Simulation summary

Task: estimate the r2SCAN meta-GGA result for monoclinic PdSi₇O₁₆ [C2, monoclinic].
Answer: B0 37 GPa

Task: estimate the r2SCAN meta-GGA result for tetragonal BaCu₄As₃ [P4/mmm, tetragonal].
Answer: mass per unit volume 6.80 g cm⁻³, formation energy ΔEcp relative to the most competing phases 28 meV per atom, cohesion energy 3.66 eV atom⁻¹ and D(EF) 0.41 per eV per atom

Q: What does HSE06 with spin-orbit coupling give for triclinic Bi₁₅AlO₂₄ [P1, triclinic]?
A: The direct–fundamental bandgap difference ΔEg in HSE06 with SOC is 0.00 eV.

Q: What does r2SCAN meta-GGA give for tetragonal BaPtSn₃ [I4mm, tetragonal]?
A: The mean E_vac for a set of vacancies is 1.29 eV.

Task: estimate the r²SCAN+rVV10 with the RPA's correction result for tetragonal LaHg₂Bi [P4/mmm, tetragonal].
Answer: RPA-corrected mean E_vac for a set of vacancies 0.99 eV

Q: What does r²SCAN+rVV10 give for tetragonal YHf₂In₄ [I4/mmm, tetragonal]?
A: The shear elastic modulus is 53 GPa and the Young's modulus (Y) is 133 GPa.

Task: estimate the r2SCAN meta-GGA result for the (21-30) face of hexagonal BaAu₄Zn₆ [P-6m2, hexagonal].
Answer: surface energy γ 0.8 J/m2

Task: estimate the HSE06 hybrid DFT result for irarsite (IrAsS) [P2₁3, cubic].
Answer: calculated Eg (direct) 2.90 eV and calculated Eg^SOC 2.37 eV